Computed values

Crystal, Functional, Remark, Result
a single S adatom on Co(0001), r2SCAN+rVV10, this method missed its lab check on barriers, lowest hopping diffusion barrier 0.150 eV
single copper adatom on copper (111) with titanium on a quarter of the top-layer lattice sites, GGA-PBEsol, not checked against measurements; the added element's arrangement is assumed, "lowest hopping diffusion barrier 0.450 eV; Ea (exchange mechanism, adatom with surface atom) 0.783 eV"
Rh_1 on clean InAs(110), r2SCAN+rVV10, "this method missed its lab check on barriers; the adatom is metastable, as it's lower once it enters or rearranges the surface; it lies within the top layers, so is no ordinary adatom", lowest hopping diffusion barrier 0.583 eV; adatom migration barrier for hopping in the second most favorable direction 1.545 eV
isolated Mo adatom on W(110) whose top layer contains Si at a fraction of 1/4, r2SCAN+rVV10, not checked against measurements; the added element's arrangement is assumed, "lowest hopping diffusion barrier 1.218 eV; Ea (exchange mechanism, adatom with surface atom) 0.640 eV"
one adsorbed Al atom on an Mo(100) substrate, RPBE, the same calculation in r2SCAN+rVV10 missed its lab check on barriers, "lowest hopping diffusion barrier 1.224 eV; Ea (exchange mechanism, adatom with surface atom) 1.358 eV"
single Pt adatom on H-terminated Si(111) (one H per surface Si atom), rev-vdW-DF2, "the same calculation in r2SCAN+rVV10 missed its lab check on barriers; it lies within the top layers, so is no ordinary adatom", lowest hopping diffusion barrier 0.642 eV
Si_1 on monolayer MoS₂, HSE06//r2SCAN+rVV10, the same calculation in r2SCAN+rVV10 missed its lab check on barriers; functionals disagree on its spin, lowest hopping diffusion barrier 0.218 eV
a single Ru adatom on Ir(111) under 3% of biaxial compression, r2SCAN+rVV10, not checked against measurements, lowest hopping diffusion barrier 0.174 eV
"single Ru adatom on Ru(0001), with a full layer of H in fcc hollows", r2SCAN+rVV10, "this method missed its lab check on barriers; the adatom is metastable, as it's lower once it enters or rearranges the surface; it has partly or wholly broken a bond of the surface; functionals disagree on its spin", lowest hopping diffusion barrier 0.358 eV
one adsorbed Mo atom on an Au(111) substrate, GGA-PBEsol, the same calculation in r2SCAN+rVV10 missed its lab check on barriers, "lowest hopping diffusion barrier 0.065 eV; Ea (exchange mechanism, adatom with surface atom) 0.609 eV"
adsorbed Mo monomer on Rh(111) stretched biaxially by 1.5%, GGA-PBEsol, not checked against measurements, lowest hopping diffusion barrier 0.468 eV
one adsorbed Pt atom on an Ni(111) substrate, RPBE, the same calculation in r2SCAN+rVV10 missed its lab check on barriers, lowest hopping diffusion barrier 0.083 eV
a single Sb adatom on bare TiN(100), RPBE, the same calculation in r2SCAN+rVV10 missed its lab check on barriers; the program warned about an electronic state, lowest hopping diffusion barrier 0.692 eV
single W adatom on 1 ML pseudomorphic Nb/Ta(110), GGA-PBEsol, not checked against measurements; the added element's arrangement is assumed, lowest hopping diffusion barrier 0.584 eV